- dried amorphous SiO2 surface with strained, exposed Si and a free OH density of 1.4 nm⁻², C atom (in C5HF6O2; bonded to 3 F and C; C-F 1.33 to 1.35 Å, C-C 1.55 Å) of reacted hexafluoroacetylacetone (enol) (split into C5HF6O2 (on Si) and H (on O)), adsorbed at an areal density of 0.69/nm²: HSE06 ΔSCF on r²SCAN+rVV10 geometries (remark: not checked against measurements; one small patch, and a learned potential made the glass; the surface is metastable, as it has a lower form; other products may be lower) ΔEB(C 1s) relative to the free Hhfac molecule's C bonded to 3 F and C (non-H neighbours at 1.34, 1.34, 1.34 and 1.52 Å) -1.07 eV
- 0.5 ML O(3-fold hollow)/Mo(110)-(2×1), C atom (bonded to 3 F and C; one of 2 alike) of intact adsorbed hexafluoroacetylacetone (enol), adsorbed at an areal density of 0.89/nm²: r²SCAN ΔSCF on r²SCAN+rVV10 geometries (remark: not checked against measurements; at best metastable, as a reacted form is lower) core-level C 1s binding-energy shift (relative to C bonded to 3 F and C in gaseous Hhfac, 1.34, 1.34, 1.34 and 1.52 Å from its heavy neighbours, after adding the adsorbate-free surface's work function) -2.33 eV, initial-state part of the C 1s shift (relative to C bonded to 3 F and C in gaseous Hhfac, 1.34, 1.34, 1.34 and 1.52 Å from its heavy neighbours, after adding the adsorbate-free surface's work function) -0.19 eV, final-state (screening) part of the C 1s shift (relative to C bonded to 3 F and C in gaseous Hhfac, 1.34, 1.34, 1.34 and 1.52 Å from its heavy neighbours, after adding the adsorbate-free surface's work function) -2.14 eV
- (2×2)-O/Ru(0001) (0.25 ML, hcp hollow), C atom (bonded to H, C and S, and to Ru of the surface) of intact adsorbed thiophene, adsorbed at an areal density of 0.99/nm²: RPBE ΔSCF on r²SCAN+rVV10 geometries (remark: not checked against measurements; partly dissociated, with a bond stretched by over 18%; a bond of the surface opens) core-level C 1s binding-energy shift (relative to C bonded to H, C and S in gaseous thiophene, after adding the adsorbate-free surface's work function) -1.52 eV
- bare Si(100) p(2×2) surface with tilted dimers, C atom (in C3H8N; bonded to 3 H and C) of the adsorbed product of the step Hf(NEtMe)4 → Hf(NEtMe)3* + NEtMe*, adsorbed at an areal density of 0.85/nm²: HSE06 ΔSCF on r²SCAN+rVV10 geometries (remark: not checked against measurements; the product may have lower forms) C 1s XPS chemical shift with respect to C bonded to 3 H and one C in gaseous tetrakis(ethylmethylamido)hafnium -0.28 eV